| formula | symmetry | case | theory | remark | result |
|---|---|---|---|---|---|
| WP2 | C2/m | (010) surface, 4.7 Å film | DFT (PBEsol) | - | mean density of states in a window of roughly ±0.2 eV centred on E$_F$ 0.584 states/eV per atom |
| HfNb2Se6 | C2/m | - | rVV10 | - | mean density of states in a window of roughly ±0.2 eV centred on E$_F$ 0.587 states/eV per atom |
| FeCu$_8$ | #139 | (110) facet, film 10.7 angstroms in thickness | HSE12 | not the ground state | mean density of states in a window of roughly ±0.2 eV centred on E$_F$ 0.211 states/eV per atom; spin polarisation in the vicinity of the Fermi level -6.71 %; largest local magnetic moment (spin contribution) 3.465 μB |
| MnNi$_3$ | #139 | (100) facet, film 7.0 angstroms in thickness | vdW-DF2 | not the ground state | mean density of states in a window of roughly ±0.2 eV centred on E$_F$ 1.284 states/eV per atom; spin polarisation in the vicinity of the Fermi level -31.87 %; largest local magnetic moment (spin contribution) 3.827 μB |
| ZrTiSe$_2$Te$_2$ | #6 | 2D form, 1-layer | r2SCAN+D3(BJ) | doubtful | mean density of states in a window of roughly ±0.2 eV centred on E$_F$ 0.203 states/eV per atom |
| V4W5 | I4/mmm | - | v2-sregTM | - | mean density of states in a window of roughly ±0.2 eV centred on E$_F$ 0.767 states/eV per atom |
| LaNiGe2 | Pnma | (001) surface, 10.5 Å film | r2SCAN meta-GGA | - | mean density of states in a window of roughly ±0.2 eV centred on E$_F$ 0.573 states/eV per atom |
| TiTa$_2$Ge$_6$ | #21 | (001) facet, film 20.2 angstroms in thickness | HSE06 hybrid DFT | - | mean density of states in a window of roughly ±0.2 eV centred on E$_F$ 0.446 states/eV per atom |
| TaMoB | - | (001) film, about 8 Å thick (on the ordered crystal's own axes), with Re for the outermost Mo | r2SCAN meta-GGA | - | mean density of states in a window of roughly ±0.2 eV centred on E$_F$ 0.607 states/eV per atom |
| Zn2ZrGe2 | Cmcm | - | SG4 | - | mean density of states in a window of roughly ±0.2 eV centred on E$_F$ 0.292 states/eV per atom |
| TiNb$_2$Si$_2$ | #127 | (101) facet, film 9.2 angstroms in thickness | vdW-DF2 | - | mean density of states in a window of roughly ±0.2 eV centred on E$_F$ 0.600 states/eV per atom |
| Ta4Nb4Mo | - | (110) film, about 14 Å thick (on the ordered crystal's own axes) | DFT (PBEsol) | - | mean density of states in a window of roughly ±0.2 eV centred on E$_F$ 1.212 states/eV per atom |
| Nb$_2$Si | #140 | (101) facet, film 9.8 angstroms in thickness | TASK | - | mean density of states in a window of roughly ±0.2 eV centred on E$_F$ 0.667 states/eV per atom |
| CoAgCu | #12 | (110) facet, film 10.1 angstroms in thickness | HSEsol | - | mean density of states in a window of roughly ±0.2 eV centred on E$_F$ 0.239 states/eV per atom; spin polarisation in the vicinity of the Fermi level -10.05 % |
| tetragonal Cu2CeSi2 | No. 139 | (100) facet, film 4.0 angstroms in thickness | DFT-LDA | - | mean density of states in a window of roughly ±0.2 eV centred on E$_F$ 3.504 states/eV per atom |
| Ti$_3$GaO | #63 | (110) facet, film 5.9 angstroms in thickness | DFT-LDA | - | mean density of states in a window of roughly ±0.2 eV centred on E$_F$ 1.032 states/eV per atom |
| MoAlSb | - | slab cut parallel to the (100) plane, approximately 9 Å thick, with Tl on the outermost Al sites | DFT (PBEsol) | - | mean density of states in a window of roughly ±0.2 eV centred on E$_F$ 0.726 states/eV per atom |
| Zr3Nb2N5 | C2/m | - | DFT (PBEsol) | - | mean density of states in a window of roughly ±0.2 eV centred on E$_F$ 0.346 states/eV per atom; G$_{VRH}$ 159.0 GPa; polycrystalline Young's modulus (Hill) 402.6 GPa; polycrystalline Poisson's ratio ν (Hill average) 0.266; v$_L$ (polycrystal) 7.993 km/s; aggregate shear-wave velocity V$_S$ 4.513 km/s |
| BaPd$_2$SnSb | #129 | (100) facet, film 4.7 angstroms in thickness | r2SCAN+SOC | - | mean density of states in a window of roughly ±0.2 eV centred on E$_F$ 0.704 states/eV per atom |
| U$_2$PtC$_2$ | #139 | (110) facet, film 7.4 angstroms in thickness | r2SCAN meta-GGA | - | mean density of states in a window of roughly ±0.2 eV centred on E$_F$ 1.133 states/eV per atom; spin polarisation in the vicinity of the Fermi level 71.45 %; largest local magnetic moment (spin contribution) 1.924 μB |
| Pt$_2$PdGe$_4$ | #166 | (11-20) facet, film 9.9 angstroms in thickness | r2SCAN meta-GGA | - | mean density of states in a window of roughly ±0.2 eV centred on E$_F$ 0.394 states/eV per atom |
| NbAu$_4$Ag | #123 | - | DFT (PBEsol) | - | mean density of states in a window of roughly ±0.2 eV centred on E$_F$ 0.479 states/eV per atom |
| HfIn2 | Cmmm | - | HSE06 hybrid DFT | - | mean density of states in a window of roughly ±0.2 eV centred on E$_F$ 0.296 states/eV per atom |
| Hf$_2$ZnN | #166 | (11-20) facet, film 6.4 angstroms in thickness | DFT-LDA | - | mean density of states in a window of roughly ±0.2 eV centred on E$_F$ 0.681 states/eV per atom |
| YScSb$_2$ | #164 | - | HSEsol | - | mean density of states in a window of roughly ±0.2 eV centred on E$_F$ 0.127 states/eV per atom |
| Ag2Cu7 | P-31m | (11-20) surface, 4.6 Å film | HSE06 hybrid DFT | - | mean density of states in a window of roughly ±0.2 eV centred on E$_F$ 0.319 states/eV per atom |
| TiMn2S6 | C2/m | sheet, 1 layer | DFT-LDA | - | mean density of states in a window of roughly ±0.2 eV centred on E$_F$ 0.345 states/eV per atom; spin polarisation in the vicinity of the Fermi level -33.58 %; largest local magnetic moment (spin contribution) 2.666 μB |
| WMoSi2 | P4mm | (110) surface, 13.4 Å film | HSEsol | - | mean density of states in a window of roughly ±0.2 eV centred on E$_F$ 0.320 states/eV per atom |
| Heusler MgPd$_2$Sb | - | (110) facet, film 11.4 angstroms in thickness | WC | - | mean density of states in a window of roughly ±0.2 eV centred on E$_F$ 0.370 states/eV per atom |
| HfFePtAl | #216 | (110) facet, film 10.9 angstroms in thickness | HSE06 hybrid DFT | - | mean density of states in a window of roughly ±0.2 eV centred on E$_F$ 0.192 states/eV per atom; spin polarisation in the vicinity of the Fermi level 39.89 %; largest local magnetic moment (spin contribution) 2.791 μB |
| BaAuSn | - | slab cut parallel to the (11-20) plane, approximately 12 Å thick, with Si on the outermost Sn sites | r2SCAN meta-GGA | - | mean density of states in a window of roughly ±0.2 eV centred on E$_F$ 0.601 states/eV per atom |
| MgAgCu$_2$ | #139 | (100) facet, film 5.8 angstroms in thickness | SCAN+rVV10 | - | mean density of states in a window of roughly ±0.2 eV centred on E$_F$ 0.335 states/eV per atom |